First-principles data

Calculations on the ZrS<sub>2</sub> (100) surface [Pca2<sub>1</sub>] (12.8 Å film) with optB88-vdW yield an electron affinity of 3.4 eV.